Computed values

According to vdW-DF-cx, ordered LiI0.5Br0.5 [I-42d] has an orientationally averaged effective hole mass (harmonic average) of 1.504 m₀, a shear modulus (VRH average) of 4.64 GPa, a VRH Young's modulus of 12.75 GPa, an elastic stiffness c11 of 20.24 GPa, an elastic stiffness c12 of 15.17 GPa and an elastic stiffness c13 of 15.29 GPa. According to LDA, MgHgZn2Te4 [R3m] has an orientationally averaged effective hole mass (harmonic average) of 0.174 m₀. According to r2SCAN, In3Ga2Al2P7 [I-4m2] has an orientationally averaged effective hole mass (harmonic average) of 0.277 m₀. At the mBJ level, TlInTeS4 [I-4] shows an orientationally averaged effective hole mass (harmonic average) of 2.341 m₀. According to r2SCAN+SOC, Y2SH4 [R-3m] has an orientationally averaged effective hole mass (harmonic average) of 0.143 m₀. At the r2SCAN level, Pb2ZnSeTe2 [I-4m2] shows an orientationally averaged effective hole mass (harmonic average) of 0.535 m₀. At the r2SCAN level, LiTaO2 [P6_3/mmc] shows an orientationally averaged effective hole mass (harmonic average) of 0.666 m₀. According to HISS, K2AlTlTe4 [I-42m] has an orientationally averaged effective hole mass (harmonic average) of 0.634 m₀ and a mixing energy relative to KTlTe2 and KAlTe2 in the I4/mcm structure of 5.157 meV per atom. According to r2SCAN+D3(BJ), SrV2O6 [C2/m] has an orientationally averaged effective hole mass (harmonic average) of 1.599 m₀. At the r2SCAN level, PbTl2Se2O8 [R-3m] shows an orientationally averaged effective hole mass (harmonic average) of 2.481 m₀. According to HSE06, In4BP3Sb2 [Cm] has an orientationally averaged effective hole mass (harmonic average) of 0.136 m₀. According to OFR2, MgAl2GeN4 [I-42m] (remark: doubtful) has an orientationally averaged effective hole mass (harmonic average) of 0.706 m₀. At the MGGAC level, Mg2SnGeAs4 [I-4] shows an orientationally averaged effective hole mass (harmonic average) of 0.312 m₀. At the MS1 level, Ag2SnCdCl6 [R3] shows an orientationally averaged effective hole mass (harmonic average) of 1.775 m₀. According to vdW-DF-cx, Cs2LaBiSe4 [P2/m] has an orientationally averaged effective hole mass (harmonic average) of 0.530 m₀. According to LDA, CsLi2Sb [Fm-3m] has an orientationally averaged effective hole mass (harmonic average) of 0.206 m₀. At the r2SCAN level, Pb5SnTe6 [C2/m] shows an orientationally averaged effective hole mass (harmonic average) of 0.116 m₀. At the r2SCAN+rVV10 level, LuSi2TaO8 [I-4] shows an orientationally averaged effective hole mass (harmonic average) of 1.593 m₀. According to LDA, Na8Se3O [Pm-3m] (remark: doubtful) has an orientationally averaged effective hole mass (harmonic average) of 1.262 m₀. According to GFN1-xTB (tight binding), B4As3P [P-43m] has an orientationally averaged effective hole mass (harmonic average) of 0.207 m₀, a shear modulus (VRH average) of 129.8 GPa, a VRH Young's modulus of 305.1 GPa, a frequency of the highest optical mode at Γ in the computed cell of 721.9 cm^-1, a mixing energy relative to BP and BAs in the F-43m structure of 9.455 meV per atom and a Voigt-Reuss-Hill Poisson ratio ν_VRH of 0.175. At the PBEsol+D3(BJ) level, ordered Mg0.25Zn0.75Se [Pm] shows an orientationally averaged effective hole mass (harmonic average) of 0.312 m₀, a shear modulus (VRH average) of 19.79 GPa, a VRH Young's modulus of 53.92 GPa, a Voigt-Reuss-Hill Poisson ratio ν_VRH of 0.362 and an isotropic aggregate VP of 4.369 km/s. At the rev-vdW-DF2 level, LiInSeS [I2_12_12_1] shows an orientationally averaged effective hole mass (harmonic average) of 0.482 m₀. At the r2SCAN level, Mg3Zn4O7 [R3m] shows an orientationally averaged effective hole mass (harmonic average) of 0.951 m₀. According to r2SCAN+D3(BJ), Zn5S3SeTe [Imm2] (remark: doubtful) has an orientationally averaged effective hole mass (harmonic average) of 0.491 m₀.